According to PBE+D3(BJ), rhombohedral Al₂AsSb in R3m (-0.75% biaxial strain in the (0001) plane) has a ΔE vs. the undeformed cell of 1.334 meV atom⁻¹ and a mean in-plane stress σ∥ (positive = tensile) of -1.022 GPa. According to DFT-LDA, cubic CsKMoF₆ in F4̄3m (+0.8% uniaxial strain along [111]) has a unit-cell edge length a of 8.469 Å, a D_calc of 4.177 g/cc, a nearest-neighbor distance averaged over all atoms of 2.176 Å, a distance from fluorine to the closest atom in its first coordination shell of 1.944 Å, a longest center-to-vertex distance in the F coordination polyhedron of 1.944 Å and a mean transverse strain ε_trans of -0.281 %. According to HSE, rhombohedral MnVO₃ in R3c has a total magnetic moment per atom of 0.00 μB/atom. According to GGA-PBEsol, monoclinic In₃GaP₃Sb in Pm has a theoretical Eg of 0.00 eV. According to GGA-PBEsol, orthorhombic In₄TeSe₂S in Fmm2 (-3% biaxial strain in the (001) plane, other dimensions held) has a ΔE vs. the undeformed cell of 12.94 meV atom⁻¹ and a mean in-plane stress σ∥ (positive = tensile) of -2.767 GPa. At the GGA-PBEsol level, rhombohedral GdGa₂AlO₆ in R3 shows a theoretical Eg of 3.23 eV. According to DFT-LDA, LiInOTe in Pmm2 (+0.8% biaxial strain in the (001) plane) has a unit-cell edge length a of 3.737 Å, a b-axis lattice constant of 4.094 Å, a cell length c of 5.227 Å, a D_calc of 5.509 g/cc, a nearest-neighbor distance averaged over all atoms of 2.256 Å and a distance from oxygen to the closest atom in its first coordination shell of 2.103 Å. According to PET-OMat-S (machine-learned potential), TiNbRu4Al2 in Pmm2 has an arithmetic mean of the Voigt and Reuss shear moduli of 63.63 GPa and a Young's modulus E in the Hill approximation of 171.1 GPa. According to GGA-PBE, tetragonal IrCoSi₂ in P4/mmm has a volume of 12.1 A^3/atom. According to GGA-PBE, tetragonal TlTe in I4/mcm (+1% biaxial strain in the (100) plane) (remark: doubtful) has a N(E) within ~0.4 eV of EF of 0.268 states/eV per atom and a ΔE vs. the undeformed cell of 0.950 meV atom⁻¹. According to PET-OMat-S+D3(BJ) (machine-learned potential), trigonal BiSbS₂ in P3m1 (+2.4% biaxial strain in the (0001) plane) has a volume of 26.3 A^3/atom. At the DFT-LDA level, monoclinic Ge₂SiN₄ in Pm (+2% uniaxial strain along [010]) shows a longest center-to-vertex distance in the N coordination polyhedron of 1.857 Å and a mean transverse strain ε_trans of -0.412 %.